formula, space group, method, result
tetragonal Ag1 Cu1 Pd2, "P4/mmm, No. 123", r2SCAN+rVV10, modulus of rigidity 44 GPa; Young's modulus E 122 GPa
Cu2Te3, C2/m, r2SCAN+rVV10, magnetic moment per atom 0.0 μB/atom